Simulation summary

Crystal & Space group & System & Method & Result \\
\hline
orthorhombic ordered HgSe0.25Te0.75 & Amm2 & - & Stillinger-Weber (force field) & volume 32.3 Å^3/atom \\
rhombohedral YAgOSe & R-3m & - & GGA-PBEsol & volume 18.1 Å^3/atom \\
MgTlBiCl6 & P312 & - & PET-OMat-S (machine-learned potential) & lowest zone-centre optic mode frequency (negative when imaginary) 31.34 1/cm \\
Zr2SSeTe2 & P3m1 & +0.5% uniaxial strain along [11-20] & r2SCAN+D3(BJ) & lowest zone-centre optic mode frequency (negative when imaginary) 23.70 1/cm \\
Sr6S5Se & C2/m & - & r²SCAN & lowest zone-centre optic mode frequency (negative when imaginary) 97.50 1/cm; average κL at room temperature 7.388 W/(m K); average lattice thermal conductivity of the isotopically pure crystal at room temperature 7.450 W/(m K) \\
trigonal YAgSeS & P3m1 & 3/3 SL & r²SCAN & mass density 5.154 g/cm³; average distance from each atom to its closest neighbor 2.634 Å; cell parameter a 4.104 Å; unit cell dimension c 20.40 Å; average nearest-neighbor distance around S (CN = 4) 2.677 Å; average nearest-neighbor distance around Se (CN = 4) 2.757 Å \\
rhombohedral MoS2 & - & uniaxial [0001] strain of +3%, laterally clamped & r2SCAN+D3(BJ) & E_strain 1.707 meV/atom; σ (uniaxial, tension positive) 1.175 GPa \\
monoclinic Pd-In-Ga-Al compound Pd4InGaAl4 & C2/m & under uniaxial strain of -3% in the [001] direction & GGA-PBEsol & density of states within about 0.2 eV of the Fermi energy 0.253 states/eV per atom; E_strain 7.185 meV/atom; σ (uniaxial, tension positive) -4.717 GPa \\
tetragonal NaAg4Br5 (sodium silver bromide) & I4/mmm & biaxial ε∥ = +1.6%, (001) plane & HSE06 & lowest zone-centre optic mode frequency (negative when imaginary) 20.47 1/cm \\
orthorhombic HgSnBiAs (mercury tin bismuth arsenide) & I212121 & - & r²SCAN & density of states within about 0.2 eV of the Fermi energy 0.101 states/eV per atom \\
rhombohedral Ag-Zn-Ga compound AgZn2Ga & R3m & +2.25% [1-100]/[11-20] shear strain & optB86b-vdW & theoretical band gap 0.00 eV \\
Mg2HgZn5Se8 & P3m1 & - & HISS & theoretical minimum direct band gap 1.914 eV; reciprocal of the direction-averaged inverse hole effective mass 0.416 m_e \\